PBEsol run on Cs₂K₂CdP₂ (space group R3̄m), (112̄0) face, slab thickness = 11.5 Å finished: E_vac − E_VBM = 2.6 eV
SevenNet-0 (machine-learned potential) run on Y₂Co₃RhB₄C₂ (space group C222) finished: G_Hill = 52.41 GPa, Hill-averaged Young's modulus = 144.5 GPa, maximum zone-centre phonon frequency ω_max of the modelled cell = 1245 cm^-1, alloy formation enthalpy from the I4/mmm parent compounds YRh₂B₂C and YCo₂B₂C = 16.85 meV/atom, Poisson's ratio from the Hill-averaged bulk and shear moduli = 0.378, v_L (polycrystal) = 6.428 km/s
HSE06 run on rock salt dysprosium monosulfide (remark: not the ground state) finished: calculated electronic band gap = 0.0 eV
mBEEF run on YScAuAg (space group F4̄3m), (110) face, slab thickness = 9.8 Å (remark: doubtful: it includes the strain energy of another functional's geometry) finished: specific surface energy = 1.1 J m⁻²
r2SCAN run on ordered In₀.₄Ga₀.₆Sb (space group F222), Ge_Sb center (next to 4 In and 2 Sb), 1 in every 15 substituted finished: density of states within about 0.4 eV of the Fermi energy = 0.377 states/eV per atom
r2SCAN+D3(BJ) run on InSbS₂Se (space group P2₁/m), 2D sheet, 2-layer finished: CBM depth below vacuum = 4.3 eV
PBEsol run on CaAl2O4 (space group P21/m), Mo substituting for Ca, 1 in 4 (remark: doubtful) finished: calculated largest energy gap near the Fermi level = 1.617 eV
PET-OMat-S (machine-learned potential) run on AgAuIn4 (space group I422) finished: compression modulus = 54 GPa